Relaxed structures from a DFT study of these cases:
- solid Ni(C11H25NPS)2 (C11H25NPS has SMILES CC(C)N=P([S-])(C(C)(C)C)C(C)(C)C); molecular crystal
- gaseous Ni(C11H25NPS)2 (C11H25NPS has SMILES CC(C)N=P([S-])(C(C)(C)C)C(C)(C)C)

They can include metastable forms, forms that only their symmetry keeps from distorting, and reference structures, such as a clean host or a free molecule. Many lattices were held, and may come from another functional.

The crystal (Ni(C11H25NPS)2, net moment 8 μB), relaxed in rev-vdW-DF2 with the lattice free:
{"group": "P2_1/c", "cell": {"a": 15.788, "b": 11.64, "c": 15.42, "beta": 90.41}, "sites": [["C", "4e", 0.02, 0.03, 0.6115], ["C", "4e", 0.0331, 0.5709, 0.1747], ["C", "4e", 0.0409, 0.6821, 0.1214], ["C", "4e", 0.0438, 0.0768, 0.2653], ["C", "4e", 0.0827, 0.6176, 0.4016], ["C", "4e", 0.1421, 0.1706, 0.0441], ["C", "4e", 0.1528, 0.632, 0.3339], ["C", "4e", 0.1609, 0.7408, 0.8085], ["C", "4e", 0.2197, 0.1853, 0.4543], ["C", "4e", 0.2295, 0.2168, 0.0197], ["C", "4e", 0.2366, 0.5897, 0.3746], ["C", "4e", 0.259, 0.6304, 0.1253], ["C", "4e", 0.2633, 0.6049, 0.028], ["C", "4e", 0.2725, 0.0597, 0.2353], ["C", "4e", 0.347, 0.5286, 0.6091], ["C", "4e", 0.3489, 0.646, 0.1619], ["C", "4e", 0.3547, 0.0601, 0.1825], ["C", "4e", 0.4282, 0.0284, 0.2438], ["C", "4e", 0.4386, 0.1725, 0.974], ["C", "4e", 0.4559, 0.2307, 0.0619], ["C", "4e", 0.461, 0.6863, 0.3983], ["C", "4e", 0.4644, 0.1392, 0.5459], ["H", "4e", 0.0102, 0.1112, 0.6464], ["H", "4e", 0.0179, 0.1937, 0.4168], ["H", "4e", 0.0237, 0.6612, 0.3828], ["H", "4e", 0.0367, 0.5119, 0.9283], ["H", "4e", 0.0454, 0.0037, 0.2197], ["H", "4e", 0.0466, 0.1576, 0.2285], ["H", "4e", 0.0484, 0.7407, 0.6619], ["H", "4e", 0.0688, 0.5263, 0.4141], ["H", "4e", 0.0745, 0.041, 0.5681], ["H", "4e", 0.0937, 0.6774, 0.0753], ["H", "4e", 0.1017, 0.7061, 0.7812], ["H", "4e", 0.1018, 0.0729, 0.3056], ["H", "4e", 0.1046, 0.6564, 0.4633], ["H", "4e", 0.1047, 0.1515, 0.9852], ["H", "4e", 0.1084, 0.2357, 0.0827], ["H", "4e", 0.1464, 0.0913, 0.083], ["H", "4e", 0.176, 0.6901, 0.8671], ["H", "4e", 0.1824, 0.1151, 0.4832], ["H", "4e", 0.1874, 0.2162, 0.3953], ["H", "4e", 0.1995, 0.5922, 0], ["H", "4e", 0.2122, 0.7261, 0.7617], ["H", "4e", 0.2165, 0.0764, 0.1947], ["H", "4e", 0.2237, 0.7119, 0.1336], ["H", "4e", 0.2305, 0.5006, 0.3975], ["H", "4e", 0.2518, 0.6453, 0.4307], ["H", "4e", 0.2652, 0.1469, 0.9879], ["H", "4e", 0.2654, 0.5257, 0.7657], ["H", "4e", 0.2745, 0.1248, 0.287], ["H", "4e", 0.2818, 0.15, 0.4358], ["H", "4e", 0.2897, 0.593, 0.3289], ["H", "4e", 0.2944, 0.6758, 0.9931], ["H", "4e", 0.2965, 0.507, 0.5622], ["H", "4e", 0.2998, 0.5257, 0.0169], ["H", "4e", 0.331, 0.6126, 0.638], ["H", "4e", 0.3482, 0.6808, 0.2283], ["H", "4e", 0.3814, 0.5621, 0.164], ["H", "4e", 0.3831, 0.2089, 0.9405], ["H", "4e", 0.3862, 0.7052, 0.1215], ["H", "4e", 0.4051, 0.1023, 0.5202], ["H", "4e", 0.4067, 0.5397, 0.5738], ["H", "4e", 0.4079, 0.7154, 0.439], ["H", "4e", 0.4127, 0.5541, 0.7756], ["H", "4e", 0.4302, 0.079, 0.9789], ["H", "4e", 0.4369, 0.0938, 0.2948], ["H", "4e", 0.4508, 0.7202, 0.3323], ["H", "4e", 0.4583, 0.5918, 0.3957], ["H", "4e", 0.4817, 0.0928, 0.6055], ["H", "4e", 0.4856, 0.6252, 0.0027], ["H", "4e", 0.4887, 0.0158, 0.2105], ["H", "4e", 0.4932, 0.1884, 0.9313], ["N", "4e", 0.215, 0.5366, 0.1702], ["N", "4e", 0.2762, 0.2426, 0.5968], ["Ni", "4e", 0.2473, 0.1228, 0.6765], ["P", "4e", 0.1344, 0.5378, 0.2356], ["P", "4e", 0.3647, 0.2119, 0.1394], ["S", "4e", 0.1315, 0.1276, 0.7758], ["S", "4e", 0.3779, 0.1812, 0.7421]]}

A free molecule (22 C, 50 H, 2 N, 1 Ni, 2 P and 2 S atoms, net moment 2 μB), relaxed in rev-vdW-DF2:
79
pbc="F F F"
H -1.21 -0.757 4.215
H 0.491 -1.006 3.748
H -0.802 -1.378 2.584
H -2.521 1.175 3.393
H -2.301 0.584 1.719
H -1.868 2.262 2.132
H -3.376 2.117 -1.925
H -2.251 1.876 -0.556
H -3.575 0.718 -0.836
H -1.501 2.243 -3.548
H -0.27 0.954 -3.65
H -0.303 2.021 -2.233
H 3.621 4.109 2.118
H 2.728 5.274 1.12
H 3.442 3.829 0.359
H -0.34 3.321 0.502
H 1.014 3.71 -0.589
H 0.382 4.956 0.53
H 0.019 3.466 3.028
H 0.929 4.982 2.891
H 1.659 3.593 3.72
H 2.176 -1.058 2.517
H 3.935 -1.102 2.819
H 3.307 -0.909 1.156
H 4.776 2.423 2.151
H 4.692 1.22 0.833
H 5.362 0.77 2.423
H 3.204 2.284 4.109
H 3.785 0.649 4.476
H 2.043 0.935 4.28
H -3.326 -3.404 -3.218
H -3.783 -1.783 -2.616
H -4.576 -3.236 -1.971
H -3.392 -1.253 -0.08
H -4.05 -2.849 0.379
H -2.412 -2.366 0.906
H -2.001 -5.014 -1.78
H -3.249 -4.9 -0.522
H -1.544 -4.562 -0.116
H 1.128 -0.769 -3.109
H 1.622 -2.03 -4.274
H 1.845 -2.282 -2.515
H -1.005 -4.544 -3.531
H 0.437 -4.461 -2.471
H 0.599 -4.25 -4.233
H -2.044 -2.408 -4.483
H -0.511 -2.268 -5.364
H -1.112 -0.889 -4.427
H -0.043 1.406 3.627
H -2.509 0.017 -2.981
S 2.167 1.097 -0.568
S 0.359 -2.442 -0.106
N 0.386 0.838 1.63
N -1.139 -0.424 -1.424
C -0.494 -0.682 3.381
C -1.871 1.226 2.505
C -2.835 1.36 -1.335
C -0.938 1.496 -2.965
C 2.935 4.199 1.264
C 0.604 3.881 0.415
C 1.024 3.882 2.872
C 3.142 -0.638 2.208
C 4.584 1.368 1.917
C 3.037 1.218 3.898
C -3.612 -2.831 -2.324
C -3.136 -2.308 0.08
C -2.313 -4.447 -0.894
C 1.18 -1.854 -3.278
C -0.046 -4.033 -3.363
C -1.032 -1.984 -4.434
C -0.452 0.75 2.834
C -1.892 0.547 -2.23
C 1.607 3.47 1.51
C 3.209 0.889 2.408
C -2.577 -2.963 -1.197
C -0.213 -2.512 -3.244
P 1.799 1.593 1.355
P -0.968 -2.035 -1.574
Ni 0.162 -0.077 -0.048

A free molecule (22 C, 50 H, 2 N, 1 Ni, 2 P and 2 S atoms, net moment 2 μB), relaxed in rev-vdW-DF2:
79
pbc="F F F"
H -1.245 -0.724 4.208
H 0.458 -0.994 3.762
H -0.825 -1.36 2.586
H -2.525 1.218 3.362
H -2.297 0.613 1.694
H -1.849 2.288 2.1
H -2.207 1.903 -0.584
H -3.55 0.768 -0.872
H -3.314 2.159 -1.964
H -1.426 2.241 -3.573
H -0.218 0.929 -3.66
H -0.241 2.005 -2.25
H 3.653 4.077 2.122
H 2.783 5.244 1.107
H 3.491 3.788 0.362
H -0.296 3.317 0.464
H 1.074 3.683 -0.614
H 0.443 4.944 0.488
H 0.032 3.479 2.991
H 0.963 4.983 2.857
H 1.664 3.591 3.705
H 2.156 -1.067 2.561
H 3.914 -1.126 2.866
H 3.29 -0.948 1.199
H 4.708 1.157 0.86
H 5.361 0.725 2.462
H 4.795 2.38 2.16
H 3.21 2.284 4.112
H 3.769 0.647 4.505
H 2.032 0.951 4.292
H -3.374 -3.347 -3.217
H -3.792 -1.716 -2.617
H -4.622 -3.149 -1.973
H -3.389 -1.194 -0.076
H -4.095 -2.772 0.374
H -2.446 -2.339 0.911
H -2.096 -4.99 -1.779
H -3.335 -4.844 -0.515
H -1.621 -4.548 -0.117
H 1.139 -0.817 -3.099
H 1.619 -2.096 -4.251
H 1.826 -2.338 -2.489
H -1.056 -4.558 -3.507
H 0.377 -4.491 -2.434
H 0.559 -4.298 -4.196
H -1.096 -0.909 -4.43
H -2.051 -2.414 -4.481
H -0.51 -2.305 -5.353
H -0.047 1.422 3.616
H -2.477 0.036 -3.001
S 2.195 1.056 -0.558
S 0.322 -2.457 -0.088
N 0.393 0.835 1.627
N -1.127 -0.419 -1.43
C -0.519 -0.662 3.381
C -1.867 1.255 2.48
C -2.793 1.394 -1.366
C -0.881 1.488 -2.982
C 2.977 4.169 1.259
C 0.654 3.866 0.385
C 1.044 3.882 2.846
C 3.126 -0.662 2.248
C 4.593 1.323 1.942
C 3.031 1.217 3.914
C -3.647 -2.768 -2.324
C -3.164 -2.258 0.081
C -2.39 -4.415 -0.891
C 1.174 -1.904 -3.26
C -0.089 -4.062 -3.334
C -1.033 -2.005 -4.428
C -0.456 0.766 2.825
C -1.857 0.561 -2.248
C 1.64 3.454 1.494
C 3.209 0.866 2.429
C -2.618 -2.925 -1.194
C -0.23 -2.538 -3.228
P 1.816 1.574 1.357
P -0.987 -2.034 -1.567
Ni 0.17 -0.087 -0.046
